formula  space group  theory  result
ordered Y3SiTe1.5S0.5  C2/m, no. 12  r²SCAN+rVV10  imaginary part of the interband dielectric function at 0.5 eV 6.7; imaginary part of the interband dielectric function at 0.75 eV 2.6; imaginary part of the interband dielectric function at 1 eV 2.3; imaginary part of the interband dielectric function at 1.25 eV 4.9; imaginary part of the interband dielectric function at 1.5 eV 10; imaginary part of the interband dielectric function at 2 eV 9.6
Ca3Pd2Au4  C2/m  DFT-r2SCAN  imaginary part of the interband dielectric function at 3 eV 6.7; imaginary part of the interband dielectric function at 5 eV 4.6
AuIn2Te  Pmn21, no. 31  r²SCAN+rVV10  imaginary part of the interband dielectric function at 3 eV 13; imaginary part of the interband dielectric function at 5 eV 5.3
NiIr3  C2/m, no. 12  DFT-r2SCAN  imaginary part of the interband dielectric function at 3 eV 19; imaginary part of the interband dielectric function at 5 eV 6.7
Co3PdSb8  P2/m, no. 10  DFT-r2SCAN  imaginary part of the interband dielectric function at 3 eV 27; imaginary part of the interband dielectric function at 5 eV 8.7
HfAl2Si  Cmcm, no. 63  DFT-r2SCAN  imaginary part of the interband dielectric function at 3 eV 23; imaginary part of the interband dielectric function at 5 eV 11
Ca3Mg4Cu2  C2/m, no. 12  DFT-r2SCAN  imaginary part of the interband dielectric function at 3 eV 3.8; imaginary part of the interband dielectric function at 5 eV 2.5
Y2Pt9Ge  P4/mmm, no. 123  DFT-r2SCAN  imaginary part of the interband dielectric function at 3 eV 19; imaginary part of the interband dielectric function at 5 eV 9.3
ordered Ca2Mg0.5Zn2.5  P4/mmm, no. 123  DFT-r2SCAN  imaginary part of the interband dielectric function at 3 eV 5.8; imaginary part of the interband dielectric function at 5 eV 4.5
Hf4PtAg  P4/mmm, no. 123  DFT-r2SCAN  imaginary part of the interband dielectric function at 0.5 eV 51; imaginary part of the interband dielectric function at 0.75 eV 43; imaginary part of the interband dielectric function at 1 eV 31; imaginary part of the interband dielectric function at 1.25 eV 28; imaginary part of the interband dielectric function at 1.5 eV 29; imaginary part of the interband dielectric function at 2 eV 21
TiPdAg  P4/nmm, no. 129  DFT-r2SCAN  imaginary part of the interband dielectric function at 3 eV 7.9; imaginary part of the interband dielectric function at 5 eV 6.6
CaPd4ZnAl2  R-3m, no. 166  DFT-r2SCAN  imaginary part of the interband dielectric function at 3 eV 5.8; imaginary part of the interband dielectric function at 5 eV 5.4
Li2Mg6Au  P-3m1, no. 164  DFT-r2SCAN  imaginary part of the interband dielectric function at 0.5 eV 52; imaginary part of the interband dielectric function at 0.75 eV 23; imaginary part of the interband dielectric function at 1 eV 19; imaginary part of the interband dielectric function at 1.25 eV 22; imaginary part of the interband dielectric function at 1.5 eV 28; imaginary part of the interband dielectric function at 2 eV 19
TiN (titanium nitride)  P63/mmc, no. 194  DFT-r2SCAN  imaginary part of the interband dielectric function at 3 eV 4.8; imaginary part of the interband dielectric function at 5 eV 4.4
La7Ir5  C2/m  DFT-r2SCAN  imaginary part of the interband dielectric function at 3 eV 16; imaginary part of the interband dielectric function at 5 eV 9.0
Sc3Cu4Zn2  C2/m  DFT-r2SCAN  imaginary part of the interband dielectric function at 3 eV 8.5; imaginary part of the interband dielectric function at 5 eV 8.3
Au3ZrTe4  P-43m  r²SCAN+rVV10  imaginary part of the interband dielectric function at 0.5 eV 14; imaginary part of the interband dielectric function at 0.75 eV 8.0; imaginary part of the interband dielectric function at 1 eV 3.7; imaginary part of the interband dielectric function at 1.25 eV 1.5; imaginary part of the interband dielectric function at 1.5 eV 1.0; imaginary part of the interband dielectric function at 2 eV 4.7
Hf6IrSb2  P-62m, no. 189  DFT-r2SCAN  imaginary part of the interband dielectric function at 0.5 eV 40; imaginary part of the interband dielectric function at 0.75 eV 38; imaginary part of the interband dielectric function at 1 eV 26; imaginary part of the interband dielectric function at 1.25 eV 26; imaginary part of the interband dielectric function at 1.5 eV 27; imaginary part of the interband dielectric function at 2 eV 23
MgPd12Ga3  P4/mmm, no. 123  DFT-r2SCAN  imaginary part of the interband dielectric function at 3 eV 12; imaginary part of the interband dielectric function at 5 eV 5.5
Sc5HfNi6  Immm, no. 71  DFT-r2SCAN  imaginary part of the interband dielectric function at 3 eV 12; imaginary part of the interband dielectric function at 5 eV 12
YPdSn3  Cmmm, no. 65  DFT-r2SCAN  imaginary part of the interband dielectric function at 3 eV 15; imaginary part of the interband dielectric function at 5 eV 7.7
ordered CaZn2In0.5Ga1.5  P-4m2, no. 115  DFT-r2SCAN  imaginary part of the interband dielectric function at 3 eV 19; imaginary part of the interband dielectric function at 5 eV 5.1
Y2Au3In  Fmmm, no. 69  DFT-r2SCAN  imaginary part of the interband dielectric function at 0.5 eV 57; imaginary part of the interband dielectric function at 0.75 eV 59; imaginary part of the interband dielectric function at 1 eV 36; imaginary part of the interband dielectric function at 1.25 eV 21; imaginary part of the interband dielectric function at 1.5 eV 13; imaginary part of the interband dielectric function at 2 eV 12
Sc3Pd12Al  P4/mmm, no. 123  DFT-r2SCAN  imaginary part of the interband dielectric function at 3 eV 13; imaginary part of the interband dielectric function at 5 eV 7.0
Hf2Zr  Cmcm, no. 63  DFT-r2SCAN  imaginary part of the interband dielectric function at 3 eV 18; imaginary part of the interband dielectric function at 5 eV 6.8
Sc8Au2C3N3  P-3m1, no. 164  DFT-r2SCAN  imaginary part of the interband dielectric function at 3 eV 5.2; imaginary part of the interband dielectric function at 5 eV 6.5
Hf3Mo3AsP2  P-62m, no. 189  DFT-r2SCAN  imaginary part of the interband dielectric function at 3 eV 20; imaginary part of the interband dielectric function at 5 eV 10
BaAu2Si  Pm, no. 6  DFT-r2SCAN  imaginary part of the interband dielectric function at 3 eV 9.2; imaginary part of the interband dielectric function at 5 eV 4.8
Cu3Zn2  C2/m  DFT-r2SCAN  imaginary part of the interband dielectric function at 0.5 eV 25; imaginary part of the interband dielectric function at 0.75 eV 33; imaginary part of the interband dielectric function at 1 eV 13; imaginary part of the interband dielectric function at 1.25 eV 4.9; imaginary part of the interband dielectric function at 1.5 eV 2.5; imaginary part of the interband dielectric function at 2 eV 1.0
Y2FeIn  P4/mmm, no. 123  DFT-r2SCAN  imaginary part of the interband dielectric function at 0.5 eV 31; imaginary part of the interband dielectric function at 0.75 eV 27; imaginary part of the interband dielectric function at 1 eV 22; imaginary part of the interband dielectric function at 1.25 eV 15; imaginary part of the interband dielectric function at 1.5 eV 12; imaginary part of the interband dielectric function at 2 eV 16
Zn8In  I4/mmm, no. 139  DFT-r2SCAN  imaginary part of the interband dielectric function at 0.5 eV 76; imaginary part of the interband dielectric function at 0.75 eV 19; imaginary part of the interband dielectric function at 1 eV 7.9; imaginary part of the interband dielectric function at 1.25 eV 4.3; imaginary part of the interband dielectric function at 1.5 eV 2.7; imaginary part of the interband dielectric function at 2 eV 1.7
Lu5Au2Te2  Cmce, no. 64  r²SCAN+rVV10  imaginary part of the interband dielectric function at 0.5 eV 23; imaginary part of the interband dielectric function at 0.75 eV 19; imaginary part of the interband dielectric function at 1 eV 24; imaginary part of the interband dielectric function at 1.25 eV 26; imaginary part of the interband dielectric function at 1.5 eV 21; imaginary part of the interband dielectric function at 2 eV 14